{"formula": "Sr0.5Pb0.5Zr0.5Sn0.5O3/SrZrO3 on KTaO3(001)", "xc": "a dielectric-dependent hybrid+SOC", "band offset VBM(first layer) − VBM(second layer) [eV]": 1.134, "calculated band gap Eg of the first layer [eV]": 4.127, "calculated band gap Eg of the second layer [eV]": 5.897}